First-principles data

Calculations on S-doped Σ9 (114)[1-10] symmetric tilt grain boundary in bcc Mo (solute concentration at the boundary of 1 atom/0.84 nm²) with RPBE (remark: the same calculation in r2SCAN missed its lab check) yield a solute segregation energy to the lowest-energy site from a substitutional site in bulk Mo (negative if bound) of -2.55 eV.